{"compound": "Tc3Mo2N3", "space_group": "P-6m2", "method": "DFT (r2SCAN)", "net magnetization [μ_B/atom]": 0.00}
{"compound": "CuKTe", "space_group": "P63/mmc", "method": "hybrid DFT (HSE06)", "theoretical band gap E_g [eV]": 1.60}
{"compound": "Hg2Ba2Te3F2", "space_group": "I-4m2", "method": "hybrid DFT (HSE06)", "theoretical band gap E_g [eV]": 1.33}
{"compound": "VMgO3", "space_group": "P-1", "method": "r2SCAN+rVV10", "density [g/cm^3]": 4.14, "energy relative to competing phases [meV per atom]": 13, "atomisation energy per atom [eV/atom]": 5.90}
{"compound": "CoLiRb2F6", "space_group": "R-3m", "method": "r2SCAN+U", "density [g/cm^3]": 4.21, "energy relative to competing phases [meV per atom]": -22}
{"compound": "baddeleyite-type TiO2", "space_group": "P21/c", "method": "DFT (LDA)", "ΔE_f [eV/atom]": -3.40, "observed": "TiO2 (phase not stated): formation enthalpy -944.1 kJ/mol (298 K)"}
{"compound": "NaLaSb2", "space_group": "P63/mmc", "method": "r2SCAN+rVV10", "net magnetization [μ_B/atom]": 0.00}
{"compound": "CuCo2FeS4", "space_group": "C2", "method": "r2SCAN linear response, Monte Carlo", "T_N (linear response) [K]": 534}